DFT results

| crystal | symmetry | expt. | functional | result |
|---|---|---|---|---|
| BaAl2O(BO3)2 | Cm | - | r2SCAN | formation energy from the elements -3.03 eV per atom |
| K5Na3Pt4As8 | Pmm2 | - | HSE06 | calculated smallest valence-to-conduction band separation at the same k-point 0.78 eV |
| ScTi₅Te₂ | #115 | - | PBE | total magnetic moment per atom 0.00 μB/atom |
| Li₂MoO₄ | #82 | - | HSE06 | calculated smallest valence-to-conduction band separation at the same k-point 5.88 eV |
| AgMn₂O₄ | #74 | - | r2SCAN+U | maximum on-site magnetic moment 3.52 Bohr magnetons; saturation magnetisation μ_0M_s 1.01 T; lowest energy among non-FM spin configurations, referenced to FM 12 meV per magnetic atom |
| Pb₂P₂Se₆ | #14 | band gap 1.88 eV | HSE06 | calculated E_g 2.32 eV |
| Mg₂HgF₆ | #12 | - | r2SCAN | ε_elec from r2SCAN 2.27 |
| FeCo5Ge6 | Cmmm | - | r2SCAN | calculated E_g 0.00 eV |
| Li8GdAg | C2/m | - | r2SCAN | formation energy from the elements -0.02 eV per atom |
| TlAuS2 | Pmmm | - | r2SCAN+rVV10 | formation energy from the elements -0.21 eV per atom |
| FeTiF₈ | #12 | - | r2SCAN+U+rVV10 | formation energy from the elements -2.81 eV per atom |
| BaCaSn | #129 | - | r2SCAN | formation energy from the elements -0.81 eV per atom |